DFT results

compound; symmetry; case; method; remark; result
AgAtIn2Po3; P1, #1; Al at the In position (AlIn) (next to 4 Po), 1 in 8; MS1; doubtful: it includes the strain energy of another functional's geometry; substitution energy -0.1 eV
iron platinum; C2/m, #12; (100) slab, 8.6 Å film; DFT (r2SCAN); -; net magnetic moment 1.8 μB per atom
NSnTi2; -; (11-20) film, about 8 Å thick (on the ordered crystal's own axes), with Si for the outermost Sn; hybrid DFT (HSE06); -; calculated band gap 0.0 eV
ordered TiIn0.5Al0.5; P4/mmm, #123; Mo at the Ti position (MoTi), 1 in 16; WC; doubtful: it includes the strain energy of another functional's geometry; substitution energy 0.7 eV